We ran r2SCAN+rVV10 shifted to the HSE06 gap on KNaTeCl6 (space group #149) and found that its n⊥c (λ = 589 nm) is 2.01 and its index of refraction for c-polarized light (589 nm) is 1.99.
When MoTeS (space group #160) is calculated with r2SCAN+rVV10 shifted to the HSE06 gap, the n⊥c (λ = 589 nm) is 5.55 and the index of refraction for c-polarized light (589 nm) is 4.03.
We ran r2SCAN+rVV10 shifted to the HSE06 gap on cesium lithium thallium bromide (CsLiTlBr3) (space group #11) and found that its refractive index at 589 nm for light polarized at 7° to a is 1.79, its index of refraction for b-polarized light (589 nm) is 1.82 and its n(589 nm) nearly ⊥ ab is 1.84.
When CuNiF4 (space group P21/c) is calculated with r2SCAN+U shifted to the HSE06 gap, the index of refraction at 589 nm for light polarized 10° from the c-axis is 1.55, the index of refraction for b-polarized light (589 nm) is 1.57 and the refractive index at 589 nm for light polarized at 10° to a is 1.58.
We ran r2SCAN shifted to the HSE06 gap+SOC on Ag2PbSiS4 (space group #23) and found that its n (E ∥ a, λ = 589 nm) is 3.04, its index of refraction for b-polarized light (589 nm) is 3.00 and its index of refraction for c-polarized light (589 nm) is 3.08.
We ran r2SCAN+rVV10 shifted to the HSE06 gap on barium scandium selenide (BaSc2Se4) (space group #62) and found that its n (E ∥ a, λ = 589 nm) is 2.93, its index of refraction for b-polarized light (589 nm) is 3.05 and its index of refraction for c-polarized light (589 nm) is 3.01.
When C5H18N2O21Se6V3 (space group #1) is calculated with r2SCAN+U+rVV10 shifted to the HSE06 gap, the refractive index at 589 nm for light polarized at 47° to a is 1.77, the principal refractive index at 589 nm (44° from b) is 1.82 and the index of refraction at 589 nm for light polarized 45° from the c-axis is 1.84.
We ran r2SCAN shifted to the HSE06 gap on thallium bismuth fluoride (Tl2BiF5) (space group #71) and found that its n (E ∥ a, λ = 589 nm) is 1.83, its index of refraction for b-polarized light (589 nm) is 1.81 and its index of refraction for c-polarized light (589 nm) is 1.89.
When LaAl4Cm3O12 (space group #155) is calculated with r2SCAN shifted to the HSE06 gap, the n⊥c (λ = 589 nm) is 2.05 and the index of refraction for c-polarized light (589 nm) is 2.02.
When C12H12CuN2O6S (space group #15) is calculated with r2SCAN+rVV10 shifted to the HSE06 gap, the refractive index along c* at a wavelength of 589 nm is 1.54, the index of refraction for b-polarized light (589 nm) is 1.88 and the n (E ∥ a, λ = 589 nm) is 2.00.
We ran r2SCAN shifted to the HSE06 gap on barium calcium magnesium fluoride (BaCaMgF6) (space group #163) and found that its n⊥c (λ = 589 nm) is 1.42 and its index of refraction for c-polarized light (589 nm) is 1.41.
We ran r2SCAN+rVV10 shifted to the HSE06 gap on C13H19N3O2 (space group #4) and found that its refractive index at 589 nm for light polarized at 4° to a is 1.60, its n(589 nm) nearly ⊥ ab is 1.65 and its index of refraction for b-polarized light (589 nm) is 1.72.
We ran r2SCAN+rVV10 shifted to the HSE06 gap on C28H20Cl6N4 (space group P-1) and found that its index of refraction at 589 nm for light polarized 42° from the c-axis is 1.68, its principal refractive index at 589 nm (36° from b) is 1.93 and its refractive index at 589 nm for light polarized at 26° to a is 3.43.
When mercury zinc sulfide (HgZnS2) (space group #8) is calculated with r2SCAN shifted to the HSE06 gap, the index of refraction for b-polarized light (589 nm) is 2.72, the refractive index at 589 nm for light polarized at 3° to a is 2.77 and the n(589 nm) nearly ⊥ ab is 2.86.
As measured, FeWO4 (P2/c) has a refractive index of 2.4 (ferberite, at 671 nm). We ran r2SCAN+U shifted to the HSE06 gap on ferberite (FeWO4) and found that its index of refraction for b-polarized light (589 nm) is 2.36, its index of refraction at 589 nm for light polarized 26° from the c-axis is 2.46 and its refractive index at 589 nm for light polarized at 26° to a is 2.56.
When K2OsI2Cl4 (space group C2/m) is calculated with r2SCAN+rVV10 shifted to the HSE06 gap, the index of refraction at 589 nm for light polarized 26° from the c-axis is 1.85, the index of refraction for b-polarized light (589 nm) is 2.01 and the refractive index at 589 nm for light polarized at 61° to a is 2.16.